| Crystal | Symmetry | System | Functional | Remark | Result |
|---|---|---|---|---|---|
| cubic In<sub>3</sub>AlAs<sub>4</sub> | #215 | Sn-for-As substitution, atomically ordered alloy | HSE06 | not checked against measurements | emission width at 300 K (electron capture at charge 0) 0.25 eV |
| wurtzite BeO | P63mc | Y on Be's site | DD-RSH-CAM | the carriers may be the host's own; this method missed its lab check on levels | emission width at 300 K (hole capture at charge 0) 0.83 eV |
| zinc-blende AlSb | - | Cr-for-Al substitution | DD-RSH-CAM | may be too deep; this method missed its lab check on levels | emission width at 300 K (electron capture at charge 0) 0.22 eV |
| wurtzite GaN | #186 | Mo-for-Ga substitution | HSE06 | - | emission width at 300 K (electron capture at charge +2) 0.56 eV |
| beta-Si3N4 | P63/m | C on Si's site | DD-RSH-CAM | a charge may not be stable | emission width at 300 K (hole capture at charge -1) 0.85 eV |
| CuAu-ordered GaAlAs<sub>2</sub> | - | Mo in an interstitial position, atomically ordered alloy | HSE06 | a lower state may be missing; this method missed its lab check on levels | emission width at 300 K (electron capture at charge +1) 0.22 eV |
| orthorhombic ZrO<sub>2</sub> | #29 | Cr-for-Zr substitution | DD-RSH-CAM | this method missed its lab check on levels | emission width at 300 K (hole capture at charge -2) 0.79 eV |
| rutile MgF2 | P42/mnm | Zr on Mg's site | HSE06 | - | emission width at 300 K (hole capture at charge +1) 0.84 eV |
| wurtzite CdSe | #186 | W in an interstitial position | DD-RSH-CAM | a lower state may be missing; this method missed its lab check on levels | emission width at 300 K (hole capture at charge +2) 0.43 eV |
| rhombohedral ZnInGaO<sub>4</sub> | #160 | Na-for-In substitution | DD-RSH-CAM | - | emission width at 300 K (electron capture at charge -1) 0.67 eV |
| cubic BN | #216 | Fe-for-B substitution | HSE06 | this method missed its lab check on levels | emission width at 300 K (hole capture at charge -1) 0.56 eV |
| 4H-SiC | - | Pt-for-Si substitution, 2b site, CN = 4 (C), d<sub>avg</sub> = 1.89 Å | DD-RSH-CAM | - | emission width at 300 K (hole capture at charge -1) 0.39 eV |